Calculated properties

| compound | symmetry | system | method | remark | result |
|---|---|---|---|---|---|
| ScAu4 | I4/m | +2.4% uniaxial strain along [110] | PBEsol | - | near-Fermi-level density of states (DOS, window half-width ≈ 0.2 eV) 0.274 states/eV per atom; strain energy per atom 3.384 meV/atom; longitudinal stress in uniaxial tension (+) or compression (−) 2.610 GPa |
| tetragonal LuRh<sub>2</sub>PtB | P4/mmm, No. 123 | - | PBEsol | - | near-Fermi-level density of states (DOS, window half-width ≈ 0.2 eV) 0.057 states/eV per atom; G<sub>VRH</sub> 90.98 GPa; Hill Young's modulus E<sub>H</sub> 238.7 GPa; c<sub>11</sub> 364.2 GPa; c<sub>12</sub> 139.5 GPa; c<sub>13</sub> 121.9 GPa |
| orthorhombic ScRuGa | Imma, No. 74 | - | HSE06 | - | near-Fermi-level density of states (DOS, window half-width ≈ 0.2 eV) 0.506 states/eV per atom |
| HfTi2Al4 | I4/mmm | - | PBEsol | - | near-Fermi-level density of states (DOS, window half-width ≈ 0.2 eV) 0.730 states/eV per atom; G<sub>VRH</sub> 74.91 GPa; Hill Young's modulus E<sub>H</sub> 185.7 GPa; c<sub>11</sub> 198.4 GPa; c<sub>12</sub> 111.5 GPa; c<sub>13</sub> 63.55 GPa |
| tetragonal MnZnSi | P4/nmm, No. 129 | - | HSE06 | not the ground state; doubtful: the cell isn't fully relaxed | near-Fermi-level density of states (DOS, window half-width ≈ 0.2 eV) 0.305 states/eV per atom; degree of spin polarisation around E<sub>F</sub> -27.46 %; largest atomic spin magnetic moment 3.969 μB |
| hexagonal Sc<sub>2</sub>SeP | P6<sub>3</sub>/mmc, No. 194 | - | PBEsol | - | near-Fermi-level density of states (DOS, window half-width ≈ 0.2 eV) 0.453 states/eV per atom; G<sub>VRH</sub> 66.78 GPa; Hill Young's modulus E<sub>H</sub> 163.2 GPa; c<sub>11</sub> 169.1 GPa; c<sub>12</sub> 53.72 GPa; c<sub>13</sub> 62.71 GPa |
| orthorhombic Mn<sub>2</sub>OsSi | Pmmm, No. 47 | +2.4% equibiaxial strain in (100) | PBEsol | doubtful | near-Fermi-level density of states (DOS, window half-width ≈ 0.2 eV) 0.500 states/eV per atom; average Fermi velocity 2.746 10⁵ m/s; degree of spin polarisation around E<sub>F</sub> 82.69 %; largest atomic spin magnetic moment 2.754 μB; strain energy per atom 16.94 meV/atom; mean biaxial stress (tension positive) 9.576 GPa |
| orthorhombic PtPdAgIn | Pmmm, No. 47 | - | optB88-vdW | - | near-Fermi-level density of states (DOS, window half-width ≈ 0.2 eV) 0.219 states/eV per atom; average Fermi velocity 5.718 10⁵ m/s |
| tetragonal Mg<sub>2</sub>YSi<sub>2</sub> | P4/mmm, No. 123 | - | PBEsol | - | near-Fermi-level density of states (DOS, window half-width ≈ 0.2 eV) 0.360 states/eV per atom; G<sub>VRH</sub> 43.86 GPa; Hill Young's modulus E<sub>H</sub> 109.9 GPa; c<sub>11</sub> 126.5 GPa; c<sub>12</sub> 49.12 GPa; c<sub>13</sub> 35.54 GPa |
| VNb2TaC4 | Pmmm | - | PBEsol | - | near-Fermi-level density of states (DOS, window half-width ≈ 0.2 eV) 0.410 states/eV per atom; G<sub>VRH</sub> 218.9 GPa; Hill Young's modulus E<sub>H</sub> 535.1 GPa; isotropic Poisson ratio (VRH) 0.222; longitudinal sound velocity v<sub>l</sub> (polycrystalline) 8.162 km s⁻¹; isotropic aggregate V<sub>S</sub> 4.878 km s⁻¹ |
| tetragonal ZrMoRu | I4mm, No. 107 | at the lattice parameters of ZrTaRu | r²SCAN | - | near-Fermi-level density of states (DOS, window half-width ≈ 0.2 eV) 1.270 states/eV per atom; average Fermi velocity 2.652 10⁵ m/s; polarization-averaged intraband plasma energy 4.214 eV; in-plane Drude plasma frequency 4.503 eV; intraband plasma energy for polarisation parallel to the c axis 3.567 eV; directionally averaged resistivity–mean free path product 10.02 10⁻¹⁶ Ω m² |
| rhombohedral SnGe<sub>6</sub>Pb | R3m, No. 160 | - | LDA | - | near-Fermi-level density of states (DOS, window half-width ≈ 0.2 eV) 0.216 states/eV per atom |
| orthorhombic IrPt | Pmma, No. 51 | - | PBEsol | - | near-Fermi-level density of states (DOS, window half-width ≈ 0.2 eV) 1.575 states/eV per atom |
| tetragonal Cd<sub>4</sub>Zn<sub>2</sub>Al | I4/mmm, No. 139 | at the lattice parameters of Au<sub>4</sub>Zn<sub>2</sub>Al | r²SCAN | - | near-Fermi-level density of states (DOS, window half-width ≈ 0.2 eV) 0.299 states/eV per atom |
| tetragonal SrCd<sub>2</sub>PtPb | I4mm, No. 107 | at the lattice parameters of SrMg<sub>2</sub>PtPb | r2SCAN+SOC | - | near-Fermi-level density of states (DOS, window half-width ≈ 0.2 eV) 0.504 states/eV per atom |
| rhombohedral Ca<sub>2</sub>Pt<sub>3</sub>Au | R-3m, No. 166 | - | HSE06 | - | near-Fermi-level density of states (DOS, window half-width ≈ 0.2 eV) 0.450 states/eV per atom; G<sub>VRH</sub> 52.44 GPa; Hill Young's modulus E<sub>H</sub> 138.2 GPa; c<sub>11</sub> 211.9 GPa; c<sub>12</sub> 91.24 GPa; c<sub>13</sub> 81.84 GPa |
| La2RhSe | R-3m | - | LDA | - | near-Fermi-level density of states (DOS, window half-width ≈ 0.2 eV) 0.545 states/eV per atom; average Fermi velocity 4.556 10⁵ m/s |
| tetragonal Ba<sub>2</sub>SbBr | P4/mmm, No. 123 | - | PBEsol | - | near-Fermi-level density of states (DOS, window half-width ≈ 0.2 eV) 0.143 states/eV per atom; G<sub>VRH</sub> 16.00 GPa; Hill Young's modulus E<sub>H</sub> 40.39 GPa; c<sub>11</sub> 44.86 GPa; c<sub>12</sub> 26.79 GPa; c<sub>13</sub> 6.01 GPa |
| Zr3MnO | Pm-3m | -3% uniaxial strain along [110] | BEEF-vdW | - | near-Fermi-level density of states (DOS, window half-width ≈ 0.2 eV) 0.879 states/eV per atom; degree of spin polarisation around E<sub>F</sub> -20.85 %; largest atomic spin magnetic moment 3.450 μB; strain energy per atom 7.221 meV/atom; longitudinal stress in uniaxial tension (+) or compression (−) -4.260 GPa |
| orthorhombic ZrNbAl<sub>6</sub> | Cmmm, No. 65 | - | WC | - | near-Fermi-level density of states (DOS, window half-width ≈ 0.2 eV) 0.274 states/eV per atom |
| tetragonal ZnPbBi<sub>2</sub> | I-42d, No. 122 | at the lattice parameters of ZnSnBi<sub>2</sub> | v2-sregTM | - | near-Fermi-level density of states (DOS, window half-width ≈ 0.2 eV) 0.180 states/eV per atom |
| tetragonal MgCaRh<sub>2</sub>Ge<sub>2</sub> | P4mm, No. 99 | - | r²SCAN | - | near-Fermi-level density of states (DOS, window half-width ≈ 0.2 eV) 0.443 states/eV per atom; polarization-averaged intraband plasma energy 3.744 eV; in-plane Drude plasma frequency 3.803 eV; intraband plasma energy for polarisation parallel to the c axis 3.625 eV; directionally averaged resistivity–mean free path product 18.19 10⁻¹⁶ Ω m²; in-plane ρλ product 17.28 10⁻¹⁶ Ω m² |
| NiAs-type scandium monotelluride | P6<sub>3</sub>/mmc, No. 194 | - | LAK | - | near-Fermi-level density of states (DOS, window half-width ≈ 0.2 eV) 0.757 states/eV per atom |
| monoclinic Na<sub>3</sub>ZnF<sub>6</sub> | C2/m, No. 12 | - | vdW-DF-C09 | - | near-Fermi-level density of states (DOS, window half-width ≈ 0.2 eV) 1.110 states/eV per atom |